{"compound": "NbZrCN", "space_group": "P4/mmm, tetragonal", "system": "P4/mmm ordering, 67% unlike pairs", "method": "optB88-vdW", "density of states within about 0.4 eV of the Fermi energy [states/eV per atom]": 0.376}
{"compound": "Ge2Bi4Se3Te5", "space_group": "R3m", "method": "rev-vdW-DF2", "density of states within about 0.4 eV of the Fermi energy [states/eV per atom]": 0.384}
{"compound": "MoWN2", "space_group": "P3m1, trigonal", "system": "+1% equibiaxial strain in (0001)", "method": "DFT (PBE)", "density of states within about 0.4 eV of the Fermi energy [states/eV per atom]": 0.393, "strain energy [meV/atom]": 3.836, "average in-plane stress (tensile positive) [GPa]": 5.696}
{"compound": "δ-molybdenum mononitride", "space_group": "P6_3mc, hexagonal", "method": "DFT (PBEsol)", "density of states within about 0.4 eV of the Fermi energy [states/eV per atom]": 0.404}
{"compound": "TlTi5S8", "space_group": "C2/m", "system": "-1.2% biaxial strain in the (001) plane", "method": "DFT (r2SCAN)", "density of states within about 0.4 eV of the Fermi energy [states/eV per atom]": 0.581, "strain energy [meV/atom]": 2.467, "average in-plane stress (tensile positive) [GPa]": -1.605}
{"compound": "NbZr6N7", "space_group": "R-3m, rhombohedral", "system": "-1% equibiaxial strain in (0001)", "method": "DFT (PBEsol)", "density of states within about 0.4 eV of the Fermi energy [states/eV per atom]": 0.329, "strain energy [meV/atom]": 3.286, "average in-plane stress (tensile positive) [GPa]": -4.648}
{"compound": "HfTi2W3N6", "space_group": "P3m1", "method": "DFT (PBEsol)", "density of states within about 0.4 eV of the Fermi energy [states/eV per atom]": 0.371}
{"compound": "Nb5TaN6", "space_group": "C2/m, monoclinic", "method": "DFT (PBEsol)", "density of states within about 0.4 eV of the Fermi energy [states/eV per atom]": 0.383}